| Formula | Symmetry | Case | Method | Remark | Formation energy relative to that of H's most stable site (extreme Ti-rich limit, where a native defect costs no energy) [eV] | Formation energy relative to that of H's most stable site (extreme Si-rich limit, where a native defect costs no energy) [eV] | Formation energy relative to that of H's most stable site (chemical potentials midway between their two extremes) [eV] |
|---|---|---|---|---|---|---|---|
| TiSi | #62 | H_i-Va_Ti associate | r2SCAN meta-GGA | not checked against measurements | 4.23 | 0.22 | 1.97 |